First-principles data

## RbAg2TeCl8 (space group P-1)
HSE results
calculated least direct gap: 0.24 eV
calculated band gap with spin-orbit coupling: 0.25 eV

## Sn₂Ir₃La (space group P6/mmm)
r²SCAN results
width of hyperbolic range: 0.00 eV
mean interband ε2 from 800 to 2500 nm: 28

## Cd₂RbCs₃Cl₈ (space group P3̄m1)
r²SCAN+rVV10 results
mean Bader charge (Cs): 0.89 e
mean Bader charge (Rb): 0.84 e
mean Bader charge (Cd): 1.16 e
mean Bader charge (Cl): -0.73 e

## Zr₈C₃ON₄ (space group R3̄m)
r²SCAN results
shear modulus: 164 GPa
Young's modulus: 401 GPa
Poisson ratio: 0.22
density: 6.98 g/cm³
hydrostatic bulk modulus: 243 GPa
universal anisotropy index: 0.10

## GaNaGeO₄ (space group I4̄)
HSE results
calculated band gap: 5.23 eV

## Bi₃PdSr (space group Pmn2₁)
r²SCAN+rVV10 results
elastic constant (C11): 76.0 GPa
elastic constant (C12): 48.9 GPa
elastic constant (C13): 45.6 GPa
elastic constant (C22): 68.6 GPa
elastic constant (C23): 45.9 GPa
elastic constant (C33): 85.7 GPa

## NpK₃Br₆ (space group P2₁/c)
r²SCAN+U results
formation energy: -1.99 eV per atom

## Sr4PtTi3O12 (space group P4/m)
r²SCAN results
hole mass (in the ab plane): 2.1 m_e

## AgIn2Te3At (space group Cm)
r²SCAN+SOC results
valence spin splitting: 21 meV
valence spin splitting coefficient α: 0.60 eV Å
conduction spin splitting: 8 meV
conduction spin splitting coefficient α: 0.56 eV Å

## ZnNi₄Sb (space group C2/m)
r²SCAN results
field gradient Vzz (Zn): 3.87 ×10²¹ V/m²
field gradient's asymmetry (Zn): 0.71
quadrupole coupling size (Zn): 11.4 MHz
highest NQR line (Zn): 3.17 MHz
field gradient Vzz (Sb): 8.12 ×10²¹ V/m²
field gradient's asymmetry (Sb): 0.01

## SrVSi2O6 (space group C2/c)
r²SCAN+U results
mean spins with what they induce (V): 3 μB

## IrAl2 (space group Cmcm)
r²SCAN results
unscreened plasma energy of free electrons: 4.41 eV
least unscreened plasma energy over polarisations: 2.38 eV
sunlight absorbed by an opaque piece: 53 %
daylight through a 10 nm film: 42 %
mean interband ε2 from 800 to 2500 nm: 14